Simulation summary

According to r2SCAN+rVV10 with HSE06 band edges, InGa$_3$N$_4$(010) (Cm) [wurtzite (11-20)]/Pd$_3$P$_2$S$_8$(0001) (P$\bar{3}$m1) has a valence band discontinuity ΔE$_v$ (positive if higher in InGa$_3$N$_4$) of 1.42 eV and a conduction band discontinuity ΔE$_c$ (positive if higher in InGa$_3$N$_4$) of 1.08 eV.